DFT results

Calculations on a Ga atom (bonded to 4 O; 3.15 Å from the defect) at an O vacancy holding two H (charge +2; as one H on metal and a hydroxyl; the missing O was bonded to 2 In and 1 Ga; nearest metals Ga at 1.8 Å, In at 2.4 Å, Zn at 2.9 Å, In at 3.0 Å and In at 3.7 Å) in a-InGaZnO4 cooled at a rate of 270 × 10¹² K/s with LAK on r2SCAN geometries (remark: such values missed their lab check; a learned potential made the glass; the sign means little, as η is near 1) yield a ⁷¹Ga C_Q of -16.7 MHz.